With PBEsol ΔSCF on r2SCAN+rVV10 geometries, we obtain for a surface Ru atom (bonded to 9 Ru, and to N of the adsorbate; 0.1 Å above the adsorbate-free surface's top heavy atom) beside reacted SiH2(NHtBu)2 (split into C8H21N2Si (on Ru) and H (on Ru)) on pristine ruthenium (0001) substrate (adsorbed at an areal density of 0.63/nm²) (remark: its lab check passed, but had no case like this; other products may be lower) a binding energy of the Ru 3d5/2 photoemission line (zero at the Fermi level, calibrated using one measured line) of 279.83 eV and a Ru 3d5/2 chemical shift referenced to the substrate's own Ru 3d5/2 line of -0.16 eV.